Calculated properties

r²SCAN predicts that tetragonal CoNi2Pt (I4/mmm) has a Co 3d PDOS per atom integrated over occupied states of 7.7, a barycentre of the filled part of the Co 3d band referenced to the Fermi energy of -2.70 eV, a Ni 3d PDOS per atom integrated over occupied states of 8.8, a barycentre of the filled part of the Ni 3d band referenced to the Fermi energy of -2.28 eV, a Pt 5d PDOS per atom integrated over occupied states of 9.0 and a barycentre of the filled part of the Pt 5d band referenced to the Fermi energy of -4.15 eV.
r²SCAN predicts that tetragonal La2YCu2 (P4/mbm) has a La 5d PDOS per atom integrated over occupied states of 2.5, a barycentre of the filled part of the La 5d band referenced to the Fermi energy of -1.59 eV, a La 4f PDOS per atom integrated over occupied states of 0.1, a barycentre of the filled part of the La 4f band referenced to the Fermi energy of -1.29 eV, an Y 4d PDOS per atom integrated over occupied states of 1.9 and a barycentre of the filled part of the Y 4d band referenced to the Fermi energy of -1.14 eV.
r²SCAN predicts that Li4RuH6 (R-3c) has a Ru 4d PDOS per atom integrated over occupied states of 7.8, a ruthenium 4d band centre (filled states only, valence band top at zero) of -0.97 eV, a H 1s PDOS per atom integrated over occupied states of 1.3 and a hydrogen 1s band centre (filled states only, valence band top at zero) of -3.09 eV.
r²SCAN gives hexagonal TiCo2 (P6_3/mmc) a Ti 3d PDOS per atom integrated over occupied states of 2.9, a barycentre of the filled part of the Ti 3d band referenced to the Fermi energy of -2.19 eV, a Co 3d PDOS per atom integrated over occupied states of 7.8 and a barycentre of the filled part of the Co 3d band referenced to the Fermi energy of -2.85 eV.
r²SCAN+U+rVV10 predicts that triclinic InSnVF6 (P1) has an In 5s PDOS per atom integrated over occupied states of 1.8, an indium 5s band centre (filled states only, valence band top at zero) of -1.24 eV, an In 5p PDOS per atom integrated over occupied states of 0.5, an indium 5p band centre (filled states only, valence band top at zero) of -4.41 eV, a Sn 5s PDOS per atom integrated over occupied states of 1.7 and a tin 5s band centre (filled states only, valence band top at zero) of -4.27 eV.
r²SCAN gives tetragonal SrRuOsP2 (I-4m2) a Ru 4d PDOS per atom integrated over occupied states of 7.6, a barycentre of the filled part of the Ru 4d band referenced to the Fermi energy of -2.94 eV, an Os 5d PDOS per atom integrated over occupied states of 7.3, a barycentre of the filled part of the Os 5d band referenced to the Fermi energy of -3.21 eV, a P 3p PDOS per atom integrated over occupied states of 3.6 and a barycentre of the filled part of the P 3p band referenced to the Fermi energy of -4.75 eV.
r²SCAN predicts that Sc2Cu (Cmcm) has a Sc 3d PDOS per atom integrated over occupied states of 1.9, a barycentre of the filled part of the Sc 3d band referenced to the Fermi energy of -1.27 eV, a Cu 3d PDOS per atom integrated over occupied states of 9.7 and a barycentre of the filled part of the Cu 3d band referenced to the Fermi energy of -3.31 eV.
r²SCAN+rVV10 gives orthorhombic Sr5Sn2Te2 (Cmce) a Te 5p PDOS per atom integrated over occupied states of 5.4 and a tellurium 5p band centre (filled states only, valence band top at zero) of -2.95 eV.
r²SCAN gives Sc3Zn2In4 (C2/m) an In 5p PDOS per atom integrated over occupied states of 2.7 and a barycentre of the filled part of the In 5p band referenced to the Fermi energy of -2.96 eV.
r²SCAN predicts that orthorhombic La3Ag4Al4 (Immm) has a La 5d PDOS per atom integrated over occupied states of 2.1, a barycentre of the filled part of the La 5d band referenced to the Fermi energy of -1.85 eV, a La 4f PDOS per atom integrated over occupied states of 0.1, a barycentre of the filled part of the La 4f band referenced to the Fermi energy of -1.41 eV, an Ag 4d PDOS per atom integrated over occupied states of 9.7 and a barycentre of the filled part of the Ag 4d band referenced to the Fermi energy of -5.29 eV.
r²SCAN gives orthorhombic Sr3In2Sn (Cmmm) a Sn 5p PDOS per atom integrated over occupied states of 3.7 and a barycentre of the filled part of the Sn 5p band referenced to the Fermi energy of -1.45 eV.
r²SCAN+U gives triclinic BiNiO3 (P-1) a Bi 6s PDOS per atom integrated over occupied states of 1.5, a bismuth 6s band centre (filled states only, valence band top at zero) of -8.92 eV, a Bi 6p PDOS per atom integrated over occupied states of 1.2, a bismuth 6p band centre (filled states only, valence band top at zero) of -4.41 eV, a Ni 3d PDOS per atom integrated over occupied states of 8.2 and a nickel 3d band centre (filled states only, valence band top at zero) of -2.97 eV.
r²SCAN predicts that La2NiZn3Ge4 (P-4m2) has a Zn 3d PDOS per atom integrated over occupied states of 9.9, a barycentre of the filled part of the Zn 3d band referenced to the Fermi energy of -8.02 eV, a Ge 4s PDOS per atom integrated over occupied states of 1.5, a barycentre of the filled part of the Ge 4s band referenced to the Fermi energy of -8.84 eV, a Ge 4p PDOS per atom integrated over occupied states of 3.3 and a barycentre of the filled part of the Ge 4p band referenced to the Fermi energy of -3.26 eV.
r²SCAN gives LaBi2TaO7 (Imma) a Bi 6p PDOS per atom integrated over occupied states of 1.2, a bismuth 6p band centre (filled states only, valence band top at zero) of -4.27 eV, a Ta 5d PDOS per atom integrated over occupied states of 2.3, a tantalum 5d band centre (filled states only, valence band top at zero) of -4.61 eV, an O 2p PDOS per atom integrated over occupied states of 4.9 and an oxygen 2p band centre (filled states only, valence band top at zero) of -3.08 eV.
r²SCAN gives orthorhombic Pd2Cu3Ga8 (Cmmm) a Pd 4d PDOS per atom integrated over occupied states of 9.2, a barycentre of the filled part of the Pd 4d band referenced to the Fermi energy of -4.06 eV, a Cu 3d PDOS per atom integrated over occupied states of 9.7, a barycentre of the filled part of the Cu 3d band referenced to the Fermi energy of -3.82 eV, a Ga 4s PDOS per atom integrated over occupied states of 1.1 and a barycentre of the filled part of the Ga 4s band referenced to the Fermi energy of -6.74 eV.
r²SCAN+rVV10 predicts that tetragonal Y2Au2Bi (P4/mbm) has a Bi 6p PDOS per atom integrated over occupied states of 3.7 and a barycentre of the filled part of the Bi 6p band referenced to the Fermi energy of -2.98 eV.
r²SCAN predicts that IrF4 (Fdd2) has an Ir 5d PDOS per atom integrated over occupied states of 6.5, an iridium 5d band centre (filled states only, valence band top at zero) of -3.38 eV, a F 2p PDOS per atom integrated over occupied states of 5.5 and a fluorine 2p band centre (filled states only, valence band top at zero) of -4.95 eV.
r²SCAN gives monoclinic Sc2FeSnSi (C2/m) a Sn 5p PDOS per atom integrated over occupied states of 3.3, a barycentre of the filled part of the Sn 5p band referenced to the Fermi energy of -2.65 eV, a Si 3p PDOS per atom integrated over occupied states of 3.2 and a barycentre of the filled part of the Si 3p band referenced to the Fermi energy of -3.35 eV.
r²SCAN gives orthorhombic Ag14AuIn (Amm2) an In 5p PDOS per atom integrated over occupied states of 2.7 and a barycentre of the filled part of the In 5p band referenced to the Fermi energy of -3.51 eV.
r²SCAN gives hexagonal Ti4C2SeS (P-6m2) a S 3p PDOS per atom integrated over occupied states of 4.7 and a barycentre of the filled part of the S 3p band referenced to the Fermi energy of -5.09 eV.
r²SCAN gives tetragonal ZnBeSi2N4 (I-4) a Zn 3d PDOS per atom integrated over occupied states of 9.9, a zinc 3d band centre (filled states only, valence band top at zero) of -4.93 eV, a Si 3p PDOS per atom integrated over occupied states of 1.1, a silicon 3p band centre (filled states only, valence band top at zero) of -4.55 eV, a N 2p PDOS per atom integrated over occupied states of 4.5 and a nitrogen 2p band centre (filled states only, valence band top at zero) of -3.14 eV.
r²SCAN+U+rVV10 gives Cs2GaTiCl6 (Immm) a Cs 5p PDOS per atom integrated over occupied states of 6.0, a cesium 5p band centre (filled states only, valence band top at zero) of -7.67 eV, a Ga 4s PDOS per atom integrated over occupied states of 1.9, a gallium 4s band centre (filled states only, valence band top at zero) of -2.86 eV, a Ga 4p PDOS per atom integrated over occupied states of 0.9 and a Ti 3d PDOS per atom integrated over occupied states of 2.4.
r²SCAN+rVV10 predicts that triclinic C7H12ClO6P (P-1) has an O 2p PDOS per atom integrated over occupied states of 4.5, an oxygen 2p band centre (filled states only, valence band top at zero) of -3.49 eV, a Cl 3p PDOS per atom integrated over occupied states of 5.1 and a chlorine 3p band centre (filled states only, valence band top at zero) of -2.42 eV.
r²SCAN+rVV10 predicts that monoclinic LiPu2Cl8 (C2/m) has a Pu 6d PDOS per atom integrated over occupied states of 2.0, a Pu 5f PDOS per atom integrated over occupied states of 5.0, a barycentre of the filled part of the Pu 5f band referenced to the Fermi energy of -1.70 eV, a Cl 3p PDOS per atom integrated over occupied states of 5.3 and a barycentre of the filled part of the Cl 3p band referenced to the Fermi energy of -3.04 eV.